First-principles data

gas-phase dissociative ionization e⁻ + tBuNH2 → tBu⁺ + NH2 + 2 e⁻, parent molecule: tert-butylamine by r2SCAN-D4//ωB97X-D3(BJ) → thermochemical threshold at 0 K 9.97 eV
gas-phase ion-pair formation e⁻ + MoMeF5 → MoF5⁻ + CH3⁺ + e⁻ by CCSD(T)//ωB97X-D3(BJ) (remark: not checked against measurements; a large triples correction) → thermochemical threshold at 0 K 7.53 eV
gas-phase dissociative ionization e⁻ + BMe(OiPr) → BMe⁺ + OiPr + 2 e⁻ by CCSD(T)//ωB97X-D3(BJ) (remark: not checked against measurements) → thermochemical threshold at 0 K 13.56 eV
the gas-phase dissociative electron attachment e⁻ + InFCl → InF⁻ + Cl by B2GP-PLYP-D3(BJ)//ωB97X-D3(BJ) (remark: not checked against measurements) → thermochemical threshold at 0 K 1.46 eV
dissociative electron capture by gaseous O2CH to give CO2 + H⁻, parent molecule: the neutral radical of the formato ligand by ωB97M-V//ωB97X-D3(BJ) (remark: not checked against measurements) → thermochemical threshold at 0 K -1.31 eV
ion-pair production in the gas phase (e + GaCl2(PH3) → GaCl(PH3)⁺ + Cl⁻ + e) by PBE0-D3(BJ)//ωB97X-D3(BJ) (remark: not checked against measurements) → thermochemical threshold at 0 K 7.08 eV
dissociative ionization of gaseous C3H6 into CH3CCH2 + H⁺ + 2 e⁻ by electron impact, parent molecule: propene by CCSD(T)//ωB97X-D3(BJ) → thermochemical threshold at 0 K 18.17 eV
the gas-phase dissociative electron attachment e⁻ + SbCl2(SH) → SbCl(SH)⁻ + Cl by CCSD(T)//ωB97X-D3(BJ) (remark: not checked against measurements) → thermochemical threshold at 0 K 1.41 eV